HSE06 run on MgY2GeO6 (R-3) finished: calculated width of the largest electronic gap close to EF = 6.768 eV, calculated E_LUMO − E_HOMO = 6.768 eV